DFT results

According to PET-OMat-S (machine-learned potential), Ti2Pd2NiCuZn2 in P-4m2, No. 115 has a bulk elastic modulus of 142 GPa. According to PET-OMAD-S (machine-learned potential), the titanium nitride Ti4N in Pm-3m, No. 221 has a mean atomic volume of 14 Å^3/atom. According to r2SCAN meta-GGA, GeSi3O8 in P2/m, No. 10 has a G_Hill of 202.9 GPa, an isotropic Young's modulus in the Voigt–Reuss–Hill (VRH) scheme of 495.4 GPa, a polycrystalline Poisson's ratio ν (Hill average) of 0.221, a vL (polycrystal) of 10.84 km/s and a polycrystalline transverse sound velocity of 6.485 km/s. According to DFT (PBEsol), RbNaTeCl6 in P312, No. 149 has a softest optical mode frequency at q = 0 (negative if unstable) of 17.79 cm^-1, a mean electronic dielectric constant ε∞ of 2.889, a long-wavelength refractive index n∞ averaged over polarisation directions of 1.700 and a birefringence n∥ − n⊥ relative to the optic axis of -0.067.